* RbLiPtF6 (P-31m): DFT (r2SCAN) energy relative to the P312 order 596.9 meV/atom